Compound  Case  Method  Remark  Highest harmonic vibrational wavenumber of the guest in the rigid glass [cm⁻¹]  2nd highest harmonic vibrational wavenumber of the guest in the rigid glass [cm⁻¹]
7 at.% F-doped silica glass (SiOF) modeled as Si$_{36}$F$_{8}$O$_{68}$  one Kr atom, transition structure at the bottleneck site of one cell, centred 1.65 Å from the nearest atom of the original gas-free glass, encircled by 11 Si and 11 O ring atoms, nearest contact krypton to fluorine at 2.71 Å  r2SCAN+rVV10  the glass is a bond-switching model  170  100